DFT results

Within MS2, ZrTiGe2 (Amm2) is found to have an electronic DOS in a window of about ±0.4 eV centered on the Fermi energy of 0.486 states/eV per atom. Within PBEsol, CuRh (R-3m) (1 + 1 superlattice) (remark: doubtful) is found to have an electronic DOS in a window of about ±0.4 eV centered on the Fermi energy of 1.133 states/eV per atom. Within r²SCAN+rVV10, BaSrAl8 (P4/mmm) (1 + 1 superlattice) is found to have an electronic DOS in a window of about ±0.4 eV centered on the Fermi energy of 0.235 states/eV per atom. Y2Ir2MgAl (Pmma) (1 + 1 superlattice) was studied in r²SCAN+rVV10, where its electronic DOS in a window of about ±0.4 eV centered on the Fermi energy equals 0.559 states/eV per atom. TiMoS4 (P-6m2) was studied in LDA (remark: doubtful), where its electronic DOS in a window of about ±0.4 eV centered on the Fermi energy equals 0.239 states/eV per atom. Within PBEsol+SOC, Ta3Nb3Sb2 (R32) (1 + 1 superlattice) is found to have an electronic DOS in a window of about ±0.4 eV centered on the Fermi energy of 0.529 states/eV per atom. Co2GeSi (P2_1/m) was studied in LDA, where its electronic DOS in a window of about ±0.4 eV centered on the Fermi energy equals 0.658 states/eV per atom, its spin polarization near EF equals -3.30 % and its largest local spin magnetic moment μ_spin equals 0.084 μB. Within PBEsol, IrPt2Cu3 (P3m1) is found to have an electronic DOS in a window of about ±0.4 eV centered on the Fermi energy of 0.823 states/eV per atom, a spin polarization near EF of -1.80 % and a largest local spin magnetic moment μ_spin of 0.260 μB. Within PBE+SOC, body-centered cubic elemental tantalum is found to have an electronic DOS in a window of about ±0.4 eV centered on the Fermi energy of 1.379 states/eV per atom. Ru4CuNi (P-3m1) (1 + 1 superlattice) was studied in LDA, where its electronic DOS in a window of about ±0.4 eV centered on the Fermi energy equals 1.163 states/eV per atom. Within PBE+D3(BJ), HfZrSe2Te2 (Cm) (1 + 1 superlattice) is found to have an electronic DOS in a window of about ±0.4 eV centered on the Fermi energy of 0.223 states/eV per atom. MnCoAs2P2 (P2) (2 + 2 superlattice) was studied in LDA, where its electronic DOS in a window of about ±0.4 eV centered on the Fermi energy equals 0.472 states/eV per atom, its spin polarization near EF equals -19.02 % and its largest local spin magnetic moment μ_spin equals 0.488 μB. In3AlN2Sb2 (Pmm2) was studied in PBEsol, where its electronic DOS in a window of about ±0.4 eV centered on the Fermi energy equals 0.331 states/eV per atom. Within PBEsol, TaVNb2As2P2 (Pmn2_1) (2 + 2 superlattice) is found to have an electronic DOS in a window of about ±0.4 eV centered on the Fermi energy of 0.308 states/eV per atom. Zn4SSeTe2 (P4mm) was studied in PBE, where its electronic DOS in a window of about ±0.4 eV centered on the Fermi energy equals 0.205 states/eV per atom. Within RPBE, Li2Ag3Au3 (P-3m1) (2 + 2 superlattice) is found to have an electronic DOS in a window of about ±0.4 eV centered on the Fermi energy of 0.245 states/eV per atom. PtPdSiGe (Pmc2_1) (1 + 1 superlattice) was studied in SCAN, where its electronic DOS in a window of about ±0.4 eV centered on the Fermi energy equals 0.260 states/eV per atom. PdCuSnBi (P3m1) was studied in WC, where its electronic DOS in a window of about ±0.4 eV centered on the Fermi energy equals 0.406 states/eV per atom. VGeO4 (Cmmm) (1 + 1 superlattice) was studied in r2SCAN (remark: doubtful), where its electronic DOS in a window of about ±0.4 eV centered on the Fermi energy equals 0.285 states/eV per atom and its spin polarization near EF equals 99.30 %. ZrWSn2S8 (C2/m) was studied in LDA, where its electronic DOS in a window of about ±0.4 eV centered on the Fermi energy equals 0.381 states/eV per atom. Within BLYP, LiLaCdSb2 (Pmmm) is found to have an electronic DOS in a window of about ±0.4 eV centered on the Fermi energy of 0.409 states/eV per atom. Within PBEsol, Ta2CuAgS4 (P3m1) (1 + 1 superlattice) is found to have an electronic DOS in a window of about ±0.4 eV centered on the Fermi energy of 0.134 states/eV per atom. Within r2SCAN, Hf2PdZn (P4/mmm) is found to have an electronic DOS in a window of about ±0.4 eV centered on the Fermi energy of 0.720 states/eV per atom. Ta3CN2 (P-6m2) was studied in PBE, where its electronic DOS in a window of about ±0.4 eV centered on the Fermi energy equals 0.382 states/eV per atom. Within PBEsol, TaNbCN (Pmm2) (1 + 1 superlattice) is found to have an electronic DOS in a window of about ±0.4 eV centered on the Fermi energy of 0.488 states/eV per atom. Within PBE, CoNiSi4 (P4/mmm) is found to have an electronic DOS in a window of about ±0.4 eV centered on the Fermi energy of 0.195 states/eV per atom. Within LDA, CoRhNi2Cu2 (P3m1) (2 + 2 superlattice) is found to have an electronic DOS in a window of about ±0.4 eV centered on the Fermi energy of 1.186 states/eV per atom, a spin polarization near EF of -39.54 % and a largest local spin magnetic moment μ_spin of 1.582 μB. FeW (P4/nmm) (2 + 2 superlattice) was studied in RPBE (remark: not the ground state), where its electronic DOS in a window of about ±0.4 eV centered on the Fermi energy equals 0.900 states/eV per atom, its spin polarization near EF equals -1.74 % and its largest local spin magnetic moment μ_spin equals 1.812 μB. Sn6SiGe (P-4m2) (1 + 1 superlattice) was studied in PBEsol, where its electronic DOS in a window of about ±0.4 eV centered on the Fermi energy equals 0.101 states/eV per atom, its Hill-averaged shear modulus GH equals 25.73 GPa, its Young's modulus (Voigt–Reuss–Hill average) equals 65.51 GPa, its elastic modulus C11 equals 85.41 GPa, its elastic modulus C12 equals 23.13 GPa and its elastic modulus C13 equals 35.64 GPa. Within PBE, PdPtSi2 (P2_1/m) (1 + 1 superlattice) is found to have an electronic DOS in a window of about ±0.4 eV centered on the Fermi energy of 0.246 states/eV per atom. Within PBEsol, PdCo2Pt (C2/m) is found to have an electronic DOS in a window of about ±0.4 eV centered on the Fermi energy of 1.150 states/eV per atom, a spin polarization near EF of -65.36 % and a largest local spin magnetic moment μ_spin of 1.860 μB. Within WC, Ti2TaNbRu4 (P4/mmm) (remark: doubtful) is found to have an electronic DOS in a window of about ±0.4 eV centered on the Fermi energy of 0.836 states/eV per atom.